{"compound": "Fe2MnCoO6", "space_group": "R3", "method": "r2SCAN+U", "magnetisation [T]": 0.47, "lead of parallel spins over the best other order [meV per magnetic atom]": -79}
{"compound": "Cs4CrS4", "space_group": "I-43m", "method": "PBE", "density [g/cm³]": 1.99, "energy above competing phases [meV/atom]": 53, "cohesive energy [eV/atom]": 3.09}